According to r²SCAN with HSE06 band edges, substitutional Pm on the Mg site (Pm_Mg) in Hf2MgO5 (Cmcm) (under the most favorable growth conditions for the defect) has a midgap formation energy of -0.42 eV.
At the r²SCAN level, F5SbSr (Pbcm) shows a computed minimum direct band gap with spin-orbit coupling of 5.42 eV.
According to r²SCAN with HSE06 band edges, substitutional Cl on the S site (Cl_S) in Ag3RbS2 (C2/m) (4i site at (0.48, 0, 0.77), under the growth conditions most favorable for the defect) has a midgap formation energy of 1.14 eV.
According to r²SCAN, a self-trapped hole (STH) in clinopyroxene CaGe2MgO6 has a trapping energy of 0.79 eV, an energy level above the valence band maximum of 2.06 eV, an energy cost of the lattice distortion of 1.27 eV and a hopping barrier of 0.18 eV.
At the HSE level, interstitial H (H_i) in Ba2O5Y2 (C2/m) shows a (1+/1-) defect level above the top of the valence band of 3.09 eV and a (1+/1-) defect level below the bottom of the conduction band of 1.26 eV.
At the r²SCAN level, the MgSiSr(100) surface (Pnma) (top layer Sr, then Mg) shows a vertical relaxation of surface strontium (negative towards the centre of the slab) of -0.19 angstrom.
At the r²SCAN+rVV10 with HSE06 band edges level, As on In's site in InAsS3 (Pnma) (remark: further charges may be stable) shows a zero-phonon line for electron capture in charge state +1 of 1.10 eV, a relaxation energy for electron capture in charge state +1 of 0.35 eV, an average phonon energy for electron capture in charge state +1 of 32 meV, a Huang–Rhys factor (lower bound) for electron capture in the +1 charge state of 11.0, a classical energy barrier to non-radiative electron capture by the defect in charge state +1 of 0.39 eV and a peak emission energy Eem for electron capture at charge +1 (if radiative) of 0.74 eV.
At the HSE level, O vacancy in HgCdO2 (C2/m) (remark: further charges may be stable; The perfect crystal gains by a distortion that a defect or a carrier set off in another calculation, so it is probably unstable at 0 K, and these numbers are for the undistorted form) shows a full width at half maximum of the emission band at 300 K for electron capture at charge +1 of 0.35 eV.